Computed values

crystal & space group & functional & result \\
\hline
GaAg₆Mg₃ & P2₁/m & r²SCAN & nearest neighbours (Ag–Ga) 2.70 Å; nearest neighbours (Mg–Ag) 2.78 Å; nearest neighbours (Ag–Ag) 2.82 Å \\
Nb₄CuSe₈ & C2/m & r2SCAN+rVV10 & volume 20.5 Å³ per atom \\
C₁₁H₁₂O₅ & Cc & r2SCAN+rVV10 & electron density of states mass 7.4 m_e; effective density of conduction states at 300 K 5e+20 per cm³; distance to the next conduction band 0.00 eV; hole mass 13 m_e; hole density of states mass 12 m_e; effective density of valence states at 300 K 1.1e+21 per cm³ \\
Pd₅Ge₂ & C2/c & r²SCAN & mean Bader basin volume (Pd) 16.4 Å³; mean Bader basin volume (Ge) 12.7 Å³ \\
Fr2RuBr6 & Fm-3m & r2SCAN+rVV10 & magnetic moment 0.22 μB per atom \\
Rb₂Fe(SO₄)₂·6H₂O Tutton salt & - & r2SCAN+U shifted to the HSE06 gap & onset of direct absorption at 1 per μm 6.47 eV; calculated onset above band gap 2.18 eV; onset of direct absorption at 10 per μm 8.17 eV; direct absorption at 589 nm 0.00 per μm; efficiency of an ideal solar cell 0.5 μm thick by direct absorption 0.0 % \\
La₄CN & P2/m & r2SCAN+rVV10 & mean Bader basin volume (La) 31.6 Å³; mean Bader basin volume (C) 17.7 Å³; mean Bader basin volume (N) 14.9 Å³ \\
CuCo₆P₄ & P-6m2 & r²SCAN & volume 10.9 Å³ per atom \\
Sc5ZrP6 & C2/m & r²SCAN & elastic constant (C46) 19.6 GPa \\
AuY₂N & Cmcm & r²SCAN & bulk modulus 111 GPa \\
GaCu₂AcS₄ & I222 & r²SCAN & distance to the next valence band 1.75 eV \\
Ga₂Pd₂Mg₇ & C2/m & r²SCAN & volume 18.4 Å³ per atom \\